Crystal & Case & Functional & Remark & Quadrupole coupling C_Q of ¹⁷O [MHz] \\
\hline
am-InGaZnO4 & O atom (bonded to 1 Ga and 3 Zn; 3.35 Å from the defect) at interstitial H (charge -1; as a hydroxyl; nearest metals Ga at 2.4 Å, Ga at 2.5 Å, Ga at 2.7 Å, In at 2.8 Å and Ga at 2.9 Å) & HSE06 on r2SCAN geometries & such values missed their lab check; a learned potential made the glass; it may ionize in a larger cell; metals trap two of the electrons, and in HSE06 such forms are almost never as stable as charge +1 & -3.36 \\